First-principles data

At the DFT (LDA) level, GaBSb2 in P-4m2 shows a volume of 22 Å³ per atom.